Simulation summary

AuPtSc$_2$ (P4/mmm) was studied in DFT (r2SCAN), where its spectral bandwidth of optical hyperbolicity equals 0.00 eV, its C* value in CIELAB colour space equals 30, its L* equals 70, its a* equals 11, its CIELAB yellow-blue coordinate b* equals 28 and its minimum ħω_p over polarizations equals 4.78 eV.